Task: estimate the r2SCAN on HSE06 geometries result for the Al–vacancy pair (Vac_Si–Al_Si) in diamond cubic Si (charge 0, spin 1/2, about C2h symmetry, nucleus: Si with 4 Si at 2.34 to 2.36 Å, 2.36 Å from the atom with the most spin, mean of 4 alike) (remark: sensitive to the k-mesh; the isotropic part lacks core polarization).
Answer: ²⁹Si isotropic hf coupling (A_xx + A_yy + A_zz)/3 -3.64 MHz and axial component b of the ²⁹Si hyperfine tensor (A∥ = a + 2b) -2.20 MHz

Task: estimate the ωB97M-V without VV10//ωB97X-D3(BJ) result for gaseous i-C3F7 (name: heptafluoroisopropyl radical).
Answer: dipole moment 0.49 D

Task: estimate the r2SCAN result for an H atom (neighbours Ga at 1.62 Å (which has 3 O), In at 1.92 Å (4 O); nearest O at 2.53 and 2.53 Å) at an O vacancy holding one H (charge -1; as H on metal; the missing O was bonded to 1 In, 1 Ga and 2 Zn; nearest metals Zn at 1.7 Å, Zn at 1.8 Å, Ga at 1.8 Å, In at 2.6 Å and Zn at 3.3 Å) in a-InGaZnO4 cooled at a rate of 270 × 10¹² K/s (remark: such values missed their lab check, which had only other elements; a learned potential made the glass; it may ionize in a larger cell; metals trap two of the electrons, and in HSE06 such forms are almost never as stable as charge +1).
Answer: NQCC C_Q for ²H 0.091 MHz and η (EFG) 0.10

Q: What does rev-vdW-DF2 give for the reaction Mo(N(CH3)2)2* → Mo(N(CH3)2)* + N(CH3)2* on Si-terminated tetragonal MoSi2(112) (remark: this method puts whole depositions too far uphill)?
A: The Δ_rE for separately adsorbed species is 0.28 eV.

Task: estimate the r2SCAN-D4//PBE0-D3(BJ) result for the gas-phase reaction SnMe3(iBu) → SnHMe3 + Me2C=CH2 (remark: not checked against measurements).
Answer: ΔH(298 K) of reaction 87.1 kJ/mol

Q: What does RPBE//r2SCAN+rVV10 give for the reaction CH3* + H* → CH4(g) (recombinative desorption) at two neighbouring top atoms (Sc-CH3 and Ga-H) on GaN(0001) with co-adsorbed H on surrounding sites (75% H coverage of the top-layer atoms, lateral cell area 1.05 nm²) (remark: not checked against measurements)?
A: The E_rxn to fully separated products is 0.16 eV.

Q: What does HSE06 on r2SCAN+rVV10 geometries give for a van der Waals stack of two identically oriented BN monolayers in the Ab Bc arrangement (with +2% biaxial strain applied, stacking notation starts at the bottom, capitals mark anions) (remark: not checked against measurements)?
A: The interlayer electrostatic potential difference (top minus bottom, averaged over each layer's atoms) is 117.9 mV.

Task: estimate the PBE0-D3(BJ)//ωB97X-D3(BJ) result for the gas-phase dissociative electron attachment e⁻ + Mo(MeCp)(NO) → Mo(MeCp) + NO⁻ (remark: not checked against measurements; a ground state's spin is unsure).
Answer: thermochemical threshold E_th(0 K) 3.38 eV

Task: estimate the detailed balance with unit sticking on RPBE//rev-vdW-DF2 result for the MoI3 adsorbate on Mo(111) (remark: the same calculation in rev-vdW-DF2 missed its lab check on binding energies).
Answer: log10(k_des/s⁻¹) at 200 °C -49.3, log10(k_des/s⁻¹) at 300 °C -37.5 and log10(k_des/s⁻¹) at 400 °C -29.3

Q: What does r2SCAN-D4//ωB97X-D3(BJ) give for gaseous Ru(allyl)I(CO)3 (name: (allyl)tricarbonyliodoruthenium) (remark: not checked against measurements)?
A: The vertical ionization potential is 8.21 eV, the adiabatic ionization energy is 7.98 eV and the AEA (anion rearranges) is 1.47 eV.

Task: estimate the scalar-relativistic ωB97M-V result for a homonuclear pair of neutral strontium atoms in isolation (lowest-energy state found, with respect to the isolated atoms) (remark: not checked against measurements).
Answer: interaction energy ΔE_int at 1.3 Å 71.46 eV, interaction energy ΔE_int at 1.4 Å 51.19 eV, interaction energy ΔE_int at 1.5 Å 37.23 eV, interaction energy ΔE_int at 1.6 Å 27.35 eV, interaction energy ΔE_int at 1.8 Å 15.20 eV and interaction energy ΔE_int at 2 Å 8.882 eV

Task: estimate the HSE06-D3(BJ)//r2SCAN+rVV10 result for the reaction O-H* + Ru(EtCp)2 → O-Ru(EtCp)* + EtCpH (Ru(EtCp)2 = bis(ethylcyclopentadienyl)ruthenium) at a full inhibitor layer of trimethoxy(phenyl)silane (bound by SiPh(OMe)3 + H* → SiC8H11O2* + CH4O; 2.1 per nm²) on amorphous SiO2 surface bearing 4.1 OH groups per nm² (supercell area of 1.45 nm²) (remark: not checked against measurements; one patch of a glass that a learned potential made; the slab has a lower form).
Answer: saddle-point energy relative to the isolated reactants 2.46 eV, activation energy from the adsorbed state 3.23 eV, reaction energy before product desorption, relative to the separated reactants 1.67 eV and reaction energy from the separated reactants to the separated products 1.99 eV

Task: estimate the HSE06 result for Ta on Mo's site beside a vacancy of S in free-standing monolayer 2H-MoS2 (remark: such sites, shapes and spins missed their lab check).
Answer: separation between the Ta atom and its closest neighbour, S, for q = -1 2.41 Å and q_Bader(Ta), charge state -1 1.73 e

Task: estimate the rev-vdW-DF2 result for a stack of two oppositely oriented SnSe2 monolayers halfway between the AbC AcB and AbC BaC arrangements (with +2% biaxial strain applied, stacking notation starts at the bottom, capitals mark anions) (remark: not checked against measurements; sensitive to the choice of valence shells).
Answer: relative energy ΔE (reference: AbC AcB stacking) 31.48 meV per unit cell and interlayer distance between facing atomic planes 2.975 Å

Task: estimate the r2SCAN+rVV10 result for Pca2₁ ZrO2 with 12.5% In on cation sites, compensated by vacancies on 3.12% of O sites (zero stress, one Zr28In4O62 SQS supercell, best unconstrained minimum-energy path found for switching 32 f.u.) (remark: not checked against measurements).
Answer: polarisation switching barrier 26.9 meV per formula unit

Task: estimate the binary-encounter-Bethe (BEB) theory on Hartree-Fock orbitals with an ωB97M-V threshold result for gaseous NF2Br (name: bromodifluoroamine) (remark: not checked against measurements).
Answer: maximum total electron-impact ionization cross section 6.86 Å² and electron kinetic energy at the ionisation cross-section peak (E_peak) 92 eV